Simulation summary

Compound; Space group; System; Method; Remark; Result; observed
TaZrVN3; P3, No. 143; in the unit cell of TaNbVN3; vdW-DF-cx; -; electronic DOS in a window of about ±0.4 eV centered on the Fermi energy 0.332 states/eV per atom; -
Cs2TiSe3; Cmcm, No. 63; -; DFT-PBEsol; without LO-TO splitting; ω_max(Γ) 352 cm⁻¹; -
RbAg3Te2; P-3m1, No. 164; under biaxial strain of +0.8% in the (0001) plane; DFT (r2SCAN); -; strain along the (0001) plane normal -1.273 %; -
Ca3As2P; P-62m, No. 189; +1.5% strain along the [0001] axis, no transverse cell relaxation; SevenNet-0 (machine-learned potential); -; lowest ω_opt(Γ) (< 0 if imaginary) 69.81 cm⁻¹; -
L12 Ni3Ge; Pm-3m; -3% biaxial strain in the (111) plane; DFT-PBEsol; -; mean atomic volume 10.5 Å3/atom; -
BaAuSeF; P4/nmm, No. 129; -; DFT (r2SCAN); -; mean atomic volume 22.1 Å3/atom; -
ordered CdS0.75Se0.25; Amm2, No. 38; -; DFT-PBEsol; -; "lowest ω_opt(Γ) (< 0 if imaginary) 36.05 cm⁻¹; average lattice thermal conductivity at 300 K 8.710 W/mK; orientation-averaged phonon thermal conductivity at 300 K for isotopically pure material 8.960 W/mK"; -
CSe; Pnma; -; r2SCAN+D3(BJ); without LO-TO splitting; ω_max(Γ) 1061 cm⁻¹; -
La2GaZn2Ge; P-6m2, No. 187; -; HSEsol+SOC; -; electronic DOS in a window of about ±0.2 eV centered on the Fermi energy 0.763 states/eV per atom; -
D03 Fe3Al; -; -; SCAN; -; theoretical electronic band gap 0.00 eV; band gap = 0 eV (metallic, no gap)
Fe3GaN; Pm-3m, No. 221; -; DFT (r2SCAN); -; "Hill-averaged Poisson ratio 0.264; polycrystalline P-wave velocity 7.635 km/s; transverse elastic wave velocity in the polycrystal 4.326 km/s; Debye temperature (elastic) 662.8 K"; -
Pd3Pt5B4; Cm; -; DFT-PBEsol; -; mean atomic volume 12.7 Å3/atom; -